{"compound": "Co3PtPd2(100) surface", "space_group": "C2/m", "system": "16.4 Å thick film", "method": "HSE06", "work function [eV]": 4.42}
{"compound": "Zr5TiZn6(010) surface", "space_group": "Cmmm", "system": "13.8 Å thick film", "method": "PBEsol", "work function [eV]": 4.02}
{"compound": "NbPt3", "space_group": "Pmmn", "system": "(100) surface, 6.8 Å film", "method": "LDA", "work function [eV]": 5.42}
{"compound": "BaPt2InSn(010) surface", "space_group": "P21/m", "system": "4.7 Å thick film", "method": "WC", "work function [eV]": 2.61}
{"compound": "Sc3Pd2Cu(10-10) surface", "space_group": "P-3m1", "system": "8.0 Å thick film", "method": "r2SCAN", "work function [eV]": 3.41}
{"compound": "TiAl2(100) surface", "space_group": "Pmmn", "system": "4.6 Å thick film", "method": "r2SCAN", "work function [eV]": 3.86}
{"compound": "SrNi2Ge2(101) surface", "space_group": "I4/mmm", "system": "15.3 Å thick film", "method": "r2SCAN", "work function [eV]": 4.34}
{"compound": "GeTe2(110) surface", "space_group": "I-42d", "system": "12.3 Å thick film", "method": "HSE06", "remark": "doubtful", "work function [eV]": 4.96}
{"compound": "CsCO3(11-20) surface", "space_group": "R-3c", "system": "8.9 Å thick film", "method": "PBEsol+D3", "work function [eV]": 5.93}
{"compound": "Fe2CuAl3", "system": "thin film exposing the (110) face, around 8 Å in thickness", "method": "HSE06", "remark": "doubtful", "work function [eV]": 4.63}
{"compound": "Mn3Fe2Co2(11-20) surface", "space_group": "R-3m", "system": "4.8 Å thick film", "method": "r2SCAN", "remark": "doubtful", "work function [eV]": 4.56}
{"compound": "TaMo2C", "system": "thin film exposing the (11-20) face, approximately 8 Å thick, indexed in the unit cell of the ordered structure", "method": "HSE06", "work function [eV]": 3.83}
{"compound": "Co6PdNi(11-20) surface", "space_group": "P3m1", "system": "6.3 Å thick film", "method": "r2SCAN+rVV10", "work function [eV]": 4.57}
{"compound": "Mg8AuAl2", "space_group": "Immm", "system": "(001) surface, 7.1 Å film", "method": "PBEsol", "work function [eV]": 3.97}
{"compound": "Sc2AsTe(11-20) surface", "space_group": "P63/mmc", "system": "3.9 Å thick film", "method": "HSE12", "work function [eV]": 4.01}
{"compound": "Y4Ag2ZnAl", "space_group": "R-3m", "system": "(10-10) surface, 5.8 Å film", "method": "PBEsol", "work function [eV]": 3.41}
{"compound": "Co5Pt6Cu", "system": "(010) film, about 11 Å thick ({110} on the underlying tetragonal axes), with Ir for the outermost Co", "method": "PBEsol", "work function [eV]": 5.70}
{"compound": "Mg2RhAu(110) surface", "space_group": "Fm-3m", "system": "4.5 Å thick film", "method": "PBEsol", "work function [eV]": 3.85}
{"compound": "Ti3MoRh(001) surface", "space_group": "Cmcm", "system": "8.8 Å thick film", "method": "HSE12s", "work function [eV]": 4.47}
{"compound": "In4Sn5(010) surface", "space_group": "C2/m", "system": "7.2 Å thick film", "method": "HSE06", "work function [eV]": 4.05}
{"compound": "RhPt2Zn3(101) surface", "space_group": "P4/mmm", "system": "11.4 Å thick film", "method": "r2SCAN", "work function [eV]": 4.59}
{"compound": "BaTeSe(100) surface", "space_group": "Imm2", "system": "8.7 Å thick film", "method": "PBEsol", "remark": "doubtful", "work function [eV]": 4.38}
{"compound": "Ir2RhAl8(001) surface", "space_group": "Immm", "system": "5.7 Å thick film", "method": "r2SCAN", "work function [eV]": 4.69}
{"compound": "WMoSi2", "space_group": "P4mm", "system": "(110) surface, 13.4 Å film", "method": "r2SCAN", "work function [eV]": 4.49}
{"compound": "CaZr5N6(010) surface", "space_group": "C2/m", "system": "14.6 Å thick film", "method": "HSE06", "work function [eV]": 2.58}
{"compound": "Ir2Rh", "system": "(001) film, about 11 Å thick, with Co for the outermost Rh", "method": "v2-sregTM", "remark": "doubtful", "work function [eV]": 5.14}
{"compound": "Mg6MnGa2(10-10) surface", "space_group": "P-62m", "system": "20.8 Å thick film", "method": "HSE06", "remark": "not the ground state", "work function [eV]": 3.82}
{"compound": "CrIr2Zn(110) surface", "space_group": "P4/mmm", "system": "9.6 Å thick film", "method": "HSE06", "work function [eV]": 5.00}
{"compound": "ScNiSn(10-10) surface", "space_group": "P-62m", "system": "6.2 Å thick film", "method": "r2SCAN+rVV10", "work function [eV]": 3.80}
{"compound": "TiRh2Al(100) surface", "space_group": "I4/mmm", "system": "6.2 Å thick film", "method": "HSE06", "work function [eV]": 4.41}
{"compound": "Sc2Hf3N4(10-11) surface", "space_group": "P-3m1", "system": "8.1 Å thick film", "method": "HSE12s", "work function [eV]": 3.39}
{"compound": "Zr4NbGa3", "space_group": "I4/mcm", "system": "(101) surface, 9.4 Å film", "method": "HSE06", "work function [eV]": 3.67}